Calculated properties

ωB97M-V//ωB97X-D3(BJ) predicts that the reactant complex of the gas-phase ligand exchange GaH2(CH3) + BH3 → GaH3 + BH2CH3 (singlet) (remark: not checked against measurements) has an enthalpy relative to the separated reactants at 298 K of -141.9 kJ mol⁻¹.

PW6B95-D3(BJ)//ωB97X-D3(BJ) gives a gas-phase ligand-exchange intermediate (reactants WH(O)Cl₃ + BH₃, products WH₂(O)Cl₂ + BH₂Cl) (2S+1 = 1, both reactant-side and product-side bonds present) (remark: not checked against measurements) an enthalpy relative to the separated reactants at 298 K of -72.6 kJ mol⁻¹.

ωB97M-V//ωB97X-D3(BJ) gives the product complex formed when IrF₆ exchanges ligands with Al(N(CH₃)₂)3 in the gas phase, giving Ir(N(CH₃)₂)F₅ and Al(N(CH₃)₂)2F (quartet state) (remark: not checked against measurements; spin-contaminated; strong spin-orbit coupling is left out) an enthalpy relative to the separated reactants at 298 K of -649.7 kJ mol⁻¹.

PW6B95-D3(BJ)//ωB97X-D3(BJ) predicts that the association complex formed by TiH₂Cl₂ and AlH₃ in the gas phase before they exchange ligands to yield TiH₃Cl and AlH₂Cl (2S+1 = 1) (remark: not checked against measurements) has an enthalpy relative to the separated reactants at 298 K of -159.8 kJ mol⁻¹.

r2SCAN-D4//ωB97X-D3(BJ) predicts that the reactant complex of the gas-phase oxidative addition RhCp(CO) + H2S → RhHCp(SH)(CO) (singlet) (remark: not checked against measurements) has an enthalpy relative to the separated reactants at 298 K of -143.3 kJ mol⁻¹.

r2SCAN-D4//ωB97X-D3(BJ) gives the reactant complex of the gas-phase protolysis Cu(dmap)2 + CH3OH → Cu(CH3O)(dmap) + Hdmap (doublet; Hdmap: 1-dimethylamino-2-propanol, dmap: 1-dimethylamino-2-propoxide) (remark: not checked against measurements) an enthalpy relative to the separated reactants at 298 K of -49.4 kJ mol⁻¹.

r2SCAN-D4//ωB97X-D3(BJ) gives the product complex of the vapor-phase ligand redistribution WH₃Cl₃ + SiH₄ → WH₄Cl₂ + SiH₃Cl (2S+1 = 1) (remark: not checked against measurements) an enthalpy relative to the separated reactants at 298 K of 20.7 kJ mol⁻¹.

r2SCAN-D4//ωB97X-D3(BJ) predicts that the reactant complex of the gas-phase oxidative addition CuI + CH3CH2I → Cu(C2H5)I2 (singlet) (remark: not checked against measurements) has an enthalpy relative to the separated reactants at 298 K of -128.7 kJ mol⁻¹.